According to r2SCAN+rVV10, initially bare 4H-SiC(11-20) after adsorption of 11.2 HF per nm² (surface area of 1.07 nm² per cell) (remark: a rebuilt layer, which a real surface needn't reach) has an initial mean Bader charge of surface C later bonded to 1 added H of -2.79 e, a ⟨q<sub>Bader</sub>⟩ after modification, surface C coordinated by 1 added H of -2.24 e, a mean interatomic distance, prior to modification, along the C–Si back bonds that stay intact, for surface C binding 1 added H of 1.818 Å and a ⟨d(C–Si)⟩ of the intact back bonds after modification for surface C bonded to 1 of the added H atoms of 1.860 Å.
At the r2SCAN+rVV10 level, ZrN(100) + 2.4 Cl/nm² (adsorbed on the bare surface) (surface area of 0.84 nm² per cell) shows an initial mean Bader charge of surface Zr later bonded to 1 added Cl of 1.99 e, a ⟨q<sub>Bader</sub>⟩ after modification, surface Zr coordinated by 1 added Cl of 2.20 e, a mean interatomic distance, prior to modification, along the Zr–N back bonds that stay intact, for surface Zr binding 1 added Cl of 2.268 Å and a ⟨d(Zr–N)⟩ of the intact back bonds after modification for surface Zr bonded to 1 of the added Cl atoms of 2.314 Å.
At the r2SCAN+rVV10 level, Br/Pd(111) with 7.6 Br atoms nm⁻² adsorbed on the originally clean surface (surface area of 0.79 nm² per cell) (remark: a rebuilt layer, which a real surface needn't reach; its electronic state is in doubt; r2SCAN+rVV10's magnetism here may be an artefact) shows a mean Bader charge on the unmodified surface, lifted Pd bonded to 4 added Br of -0.04 e, a mean Bader charge of lifted surface Pd bonded to 4 Br from the added atoms, after modification of 0.43 e, an initial (pre-modification) average length of the surviving Pd–Pd back bonds of a lifted surface Pd that gains 4 Br from the added atoms of 2.751 Å and a mean interatomic distance r(Pd–Pd) in the intact back bonds once the surface is modified, for a lifted surface Pd with 4 added Br attached of 3.262 Å.
At the r2SCAN+rVV10 level, Ge(111):Cl (one Cl atop each top-layer Ge atom) at an added Cl coverage of 1.6 per nm² (surface area of 1.25 nm² per cell) (remark: a rebuilt layer, which a real surface needn't reach) shows a mean Bader charge on the unmodified surface, lifted Ge bonded to 1 added Cl of -0.01 e, a mean Bader charge of lifted surface Ge bonded to 1 Cl from the added atoms, after modification of 0.63 e, an initial (pre-modification) average length of the surviving Ge–Ge back bonds of a lifted surface Ge that gains 1 Cl from the added atoms of 2.436 Å and a mean interatomic distance r(Ge–Ge) in the intact back bonds once the surface is modified, for a lifted surface Ge with 1 added Cl attached of 2.509 Å.
At the r2SCAN+rVV10 level, hydroxylated bixbyite Y2O3(111), with 3.1 bridging OH per nm², after replacing 3.1 OH per nm² by Br (1.94 nm² cell) shows an initial mean Bader charge of surface Y later bonded to 1 added Br of 2.22 e, a ⟨q<sub>Bader</sub>⟩ after modification, surface Y coordinated by 1 added Br of 2.20 e, a mean interatomic distance, prior to modification, along the Y–O back bonds that stay intact, for surface Y binding 1 added Br of 2.277 Å and a ⟨d(Y–O)⟩ of the intact back bonds after modification for surface Y bonded to 1 of the added Br atoms of 2.267 Å.
According to r2SCAN+rVV10, the clean TiO<sub>2</sub>-terminated tetragonal SrTiO<sub>3</sub>(001) surface after substitution of 7.4 O nm⁻² by 2 Cl each (surface area of 1.21 nm² per cell) (remark: a rebuilt layer, which a real surface needn't reach) has a mean Bader charge on the unmodified surface, lifted Ti bonded to 3 added Cl of 2.29 e, a mean Bader charge of lifted surface Ti bonded to 3 Cl from the added atoms, after modification of 2.12 e, a mean bond length before surface treatment for the retained back bonds to oxygen of a lifted surface titanium atom binding 3 added Cl of 1.956 Å and a mean intact Ti–O back-bond length after modification for a raised surface Ti atom bound to 3 added Cl of 1.765 Å.
According to r2SCAN+rVV10, the surface formed by adsorbing HCl on bare rutile GeO<sub>2</sub>(110) at an areal density of 5.6 nm⁻² (surface area of 1.07 nm² per cell) (remark: sensitive to the slab's thickness) has an initial mean Bader charge of surface Ge later bonded to 1 added Cl of 2.53 e, a ⟨q<sub>Bader</sub>⟩ after modification, surface Ge coordinated by 1 added Cl of 2.48 e, a mean interatomic distance, prior to modification, along the Ge–O back bonds that stay intact, for surface Ge binding 1 added Cl of 1.852 Å and a ⟨d(Ge–O)⟩ of the intact back bonds after modification for surface Ge bonded to 1 of the added Cl atoms of 1.905 Å.
According to r2SCAN+rVV10, the originally bare (010) face of alpha-MoO<sub>3</sub> after uptake of 5.4 HF molecules per square nanometer (surface area of 1.29 nm² per cell) (remark: a rebuilt layer, which a real surface needn't reach; the slab may be too thin) has an initial mean Bader charge of surface O later bonded to 1 added H of -1.13 e, a ⟨q<sub>Bader</sub>⟩ after modification, surface O coordinated by 1 added H of -1.18 e, a mean interatomic distance, prior to modification, along the O–Mo back bonds that stay intact, for surface O binding 1 added H of 1.939 Å and a ⟨d(O–Mo)⟩ of the intact back bonds after modification for surface O bonded to 1 of the added H atoms of 1.962 Å.
According to r2SCAN+rVV10, a reconstructed, F-bearing fluorinated monoclinic HfO<sub>2</sub>(-111) surface with 4.6 HF adsorbed per nm² (surface area of 1.31 nm² per cell) (remark: a rebuilt layer, which a real surface needn't reach) has a mean Bader charge on the unmodified surface, lifted O bonded to 2 added H of -1.33 e, a mean Bader charge of lifted surface O bonded to 2 H from the added atoms, after modification of -1.23 e, a mean bond length before surface treatment for the retained back bonds to hafnium of a lifted surface oxygen atom binding 2 added H of 2.018 Å and a mean intact O–Hf back-bond length after modification for a raised surface O atom bound to 2 added H of 2.234 Å.
At the r2SCAN+rVV10 level, GaN(0001), with NH2 on three in four of the top Ga atoms and NH3 on the rest, after adsorbing 3.8 HF per nm² (1.05 nm² cell) (remark: the polar slab has an unscreened field) shows an initial mean Bader charge of surface Ga later bonded to 1 added F of 1.68 e, a ⟨q<sub>Bader</sub>⟩ after modification, surface Ga coordinated by 1 added F of 1.77 e, a mean interatomic distance, prior to modification, along the Ga–N back bonds that stay intact, for surface Ga binding 1 added F of 1.949 Å and a ⟨d(Ga–N)⟩ of the intact back bonds after modification for surface Ga bonded to 1 of the added F atoms of 1.925 Å.
At the r2SCAN+rVV10 level, initially bare Al(100), after adsorbing 12.6 Br per nm² (1.27 nm² cell) (remark: a rebuilt layer, which a real surface needn't reach) shows an initial mean Bader charge of surface Al later bonded to 1 added Br of 0.00 e, a ⟨q<sub>Bader</sub>⟩ after modification, surface Al coordinated by 1 added Br of 0.38 e, a ⟨d(Al–Al)⟩ of the intact back bonds before modification for surface Al bonded to 1 of the added Br atoms of 2.845 Å and a post-modification average Al–Al back-bond distance (unbroken bonds) at surface Al sites with 1 added Br of 2.790 Å.
At the r2SCAN+rVV10 level, S/Ru(10-10) with 13.1 S atoms nm⁻² adsorbed on the originally clean surface (surface area of 0.92 nm² per cell) (remark: a rebuilt layer, which a real surface needn't reach; r2SCAN+rVV10's magnetism here may be an artefact) shows a mean Bader charge on the unmodified surface, lifted Ru bonded to 4 added S of -0.04 e, a mean Bader charge of lifted surface Ru bonded to 4 S from the added atoms, after modification of 0.52 e, an initial (pre-modification) average length of the surviving Ru–Ru back bonds of a lifted surface Ru that gains 4 S from the added atoms of 2.652 Å and a mean interatomic distance r(Ru–Ru) in the intact back bonds once the surface is modified, for a lifted surface Ru with 4 added S attached of 2.820 Å.
According to r2SCAN+rVV10, initially clean MgO(100) with 5.7 nm⁻² O exchanged for S (surface area of 1.41 nm² per cell) (remark: a rebuilt layer, which a real surface needn't reach) has a mean Bader charge on the unmodified surface, lifted Mg bonded to 4 added S of 1.74 e and a mean Bader charge of lifted surface Mg bonded to 4 S from the added atoms, after modification of 1.69 e.
According to r2SCAN+rVV10, the originally bare (1-102) face of alpha-Al<sub>2</sub>O<sub>3</sub> after uptake of 6.6 HBr molecules per square nanometer (surface area of 1.22 nm² per cell) (remark: a rebuilt layer, which a real surface needn't reach) has an initial mean Bader charge of surface O later bonded to 1 added H of -1.71 e, a ⟨q<sub>Bader</sub>⟩ after modification, surface O coordinated by 1 added H of -1.55 e, a mean interatomic distance, prior to modification, along the O–Al back bonds that stay intact, for surface O binding 1 added H of 1.854 Å and a ⟨d(O–Al)⟩ of the intact back bonds after modification for surface O bonded to 1 of the added H atoms of 1.948 Å.
According to r2SCAN+rVV10, restructured C54 TiSi<sub>2</sub>(001) with 23.0 O nm⁻² adsorbed on the initially bare surface (surface area of 1.57 nm² per cell) (remark: a rebuilt layer, which a real surface needn't reach) has a mean Bader charge on the unmodified surface, lifted Si bonded to 4 added O of -0.68 e, a mean Bader charge of lifted surface Si bonded to 4 O from the added atoms, after modification of 3.33 e, a mean bond length before surface treatment for the retained back bonds to titanium of a lifted surface silicon atom binding 4 added O of 2.698 Å and a mean intact Si–Ti back-bond length after modification for a raised surface Si atom bound to 4 added O of 2.583 Å.
According to r2SCAN+rVV10, initially bare RuAl(110), after adsorbing 8.0 N per nm² (1.00 nm² cell) (remark: a rebuilt layer, which a real surface needn't reach; r2SCAN+rVV10's magnetism here may be an artefact) has an initial mean Bader charge of surface Ru later bonded to 1 added N of -1.88 e, a ⟨q<sub>Bader</sub>⟩ after modification, surface Ru coordinated by 1 added N of -0.80 e, a mean interatomic distance, prior to modification, along the Ru–Al back bonds that stay intact, for surface Ru binding 1 added N of 2.575 Å and a ⟨d(Ru–Al)⟩ of the intact back bonds after modification for surface Ru bonded to 1 of the added N atoms of 2.652 Å.